DFT-PBEsol gives ordered Ge₀.₂₅Si₀.₇₅C (P-4m2, #115) (-3% uniaxial deformation along [001]) (remark: without LO-TO splitting) a highest Γ-point phonon frequency of 891 cm-1.
AM05 gives Ti₄HfSc (P-6, #174) (remark: doubtful: it includes the strain energy of another functional's geometry) an E_f of 0.0 eV/atom.